Calculations on ScLiTe₂ (space group P3̄m1, No. 164) with PBEsol yield a Debye temperature from elastic constants of 259.6 K.

Calculations on Ag₂Mg₂Sr₂Si₃Ge (space group C2, No. 5) with PBEsol yield a Debye temperature from elastic constants of 372.3 K.

With PBEsol, we obtain for ordered ZnSe₀.₂Te₀.₈ (space group I4̄m2, No. 119) a Debye temperature from elastic constants of 232.1 K.

Calculations on SnRh₂Ti (space group I4/mmm, No. 139) with r2SCAN yield a Debye temperature from elastic constants of 377.1 K.

Calculations on NbZn (space group P4/mmm) with PBEsol yield a Debye temperature from elastic constants of 383.5 K.

Calculations on Mo₂TaSi₆ (space group C222, No. 21) with PBEsol yield a Debye temperature from elastic constants of 643.1 K.

With PBEsol, we obtain for Mg₂NaCsSb₂ (space group P3̄m1, No. 164) a Debye temperature from elastic constants of 209.5 K.

Calculations on Pd₅Pt (space group Cmmm, No. 65) with PBEsol yield a Debye temperature from elastic constants of 280.1 K.